CdGeO4Sn2 in Cm, at a pressure of 4.5 GPa by optB88-vdW (remark: doubtful) => orientationally averaged effective hole mass (harmonic average) 1.496 m_0
erbium niobium carbide (ErNbC2) in R-3m by PET-OMat-S (machine-learned potential) (remark: without LO-TO splitting) => highest Γ-point phonon frequency 646 cm-1
ordered Si0.5Ge0.25Sn0.25 in P3m1 by PET-OMat-S (machine-learned potential) (remark: doubtful: it relaxed to a cell whose proportions differ from the given one's by over 8%) => formation energy per atom 0.14 eV atom⁻¹
ordered In0.5Ga0.5P in Pmn21, Pm-type order, 50% pairs of dissimilar atoms by GFN1-xTB (tight binding) => volume 24.1 Å^3/atom
AuO2 in I41/amd by MACE-MPA-0 (machine-learned potential) => isotropic shear modulus μ (Hill approximation) 13.23 GPa, VRH Young's modulus 38.14 GPa, ΔE (vs. Fd-3m phase) 47.12 meV atom⁻¹, isotropic Poisson ratio (VRH) 0.441, polycrystalline P-wave velocity 3.794 km s⁻¹, vt (polycrystal) 1.232 km s⁻¹
O6Si2Ti in C222, at a pressure of 3 GPa by B3LYP => computed smallest direct gap 6.406 eV
Al8As7Bi in Pmm2 by PBEsol => lowest optical phonon frequency at Γ (imaginary shown as negative) 33.36 cm-1
cesium strontium chloride (CsSrCl3) in Cmcm by PBEsol+D3(BJ) (remark: doubtful: it relaxed to a cell whose proportions differ from the given one's by over 8%) => computed smallest direct gap 5.539 eV
B2C2MnRh3 in P-6m2 by PW91 => average DOS within approximately ±0.2 eV of the Fermi level 0.293 states/eV per atom
zirconium oxide (ZrO2) in P42/nmc, -1.6% isotropic strain within the (001) plane by PBE0@PBE => computed E_gap 6.88 eV; vs observed: unstrained ZrO2 (tetragonal, P42/nmc): band gap 5.8 eV
ScFe3O6 in R3 by PBE => magnetic moment per atom 0.50 μ_B/atom
I2SSb2Se, isolated sheet, ε_biax = +3% in plane by HSE06@PBE (remark: doubtful: the step to a band edge, which was taken from another method's bands, may not hold here) => ionization energy 6.54 eV